DFT results

| Compound | Symmetry | Theory | Electronic contribution to the dielectric constant from r2SCAN |
|---|---|---|---|
| tetragonal Li$_3$SbS$_4$ (lithium thioantimonate) | I-42m, No. 121 | r2SCAN | 4.18 |
| monoclinic KAlH$_4$ (potassium aluminum hydride) | C2/c, No. 15 | r2SCAN | 2.61 |